{"formula": "TiN", "sg": "Fm-3m", "case": "(100) cleavage through a layer of substitutional S on N sites, 2.79 S/nm² (1 per 4 in-plane primitive cells), charge-neutral cell, cleaved between planes 2.12 Å apart, Ti and N in the outermost layer of both faces", "xc": "r2SCAN+rVV10 on r2SCAN geometries", "remark": "not checked against measurements", "rigid ΔW_sep per S atom (doped minus pure crystal) [eV]": -1.29, "maximum traction under rigid separation (estimated at the r2SCAN peak-traction opening) [GPa]": 29.2, "relative change in cohesive strength vs. the pure crystal (estimated at the r2SCAN peak-stress separation) [%]": -14.1}